Simulation summary

When GaAlNP in P-6m2, No. 187 is calculated with DFT-PBE, the a is 3.845 Å, the length of lattice vector c is 4.967 Å, the D_calc is 3.700 g/cm^3 and the average nearest-neighbour interatomic distance is 2.220 Å. We ran revPBE on MnVP2 in P-3m1, No. 164 and found that its magnetic moment is 0.43 μB per atom. We ran revPBE on Fe2CoNi in Fm-3m, No. 225 (P = 12 GPa) and found that its magnetic moment is 1.93 μB per atom. We ran DFT-PBEsol on MgCu2Se2 in P-4m2, No. 115 and found that its lowest zone-centre optic mode frequency (negative when imaginary) is 45.42 cm-1. When Al2Cu in P-3m1, No. 164 (biaxially strained by +1% in the (0001) plane) is calculated with DFT-PBEsol, the lowest zone-centre optic mode frequency (negative when imaginary) is 160.3 cm-1. When Nb2TaPdSi4 in Pm is calculated with rev-vdW-DF2, the density of states within about 0.2 eV of the Fermi energy is 0.434 states/eV per atom. When FeGa2Te4 in P-42m, No. 111 (biaxially strained by -1% in the (001) plane) is calculated with DFT-PBE, the volume per atom is 30.8 Å^3/atom. When YScAlN3 in P3m1 is calculated with PET-OMAD-S+D3(BJ) (machine-learned potential), the bulk elastic modulus is 202 GPa. When Fe4Pd in I4/mmm, No. 139 is calculated with DFT-PBE, the volume per atom is 12.7 Å^3/atom. We ran DFT (LDA) on Al2SeS in P-3m1, No. 164 and found that its volume per atom is 22.4 Å^3/atom. When Sn3Se2Te in P-3m1 (+1.5% biaxial strain in the (0001) plane) is calculated with SevenNet-0 (machine-learned potential), the volume per atom is 29.7 Å^3/atom. We ran AM05 on Be2TeS in P-4m2 and found that its formation energy from the elements is -0.52 eV/atom.